1. PdCs₂TeO₆ (11-20) (No. 164), 9.6 Å thin film: hybrid DFT (HSE06) E_vac − E_VBM 7.11 eV
2. GaYF₆ (001) (No. 225), 4.1 Å thin film: hybrid DFT (HSE06) E_vac − E_VBM 9.72 eV
3. In2S3 (R-3c), (11-20) surface, 9.9 Å film: PBEsol+D3(BJ) E_vac − E_VBM 6.07 eV
4. SnPtSe, (100)-oriented film, t ≈ 9 Å, outermost Sn atoms replaced with Ge: DFT (PBEsol) E_vac − E_VBM 4.82 eV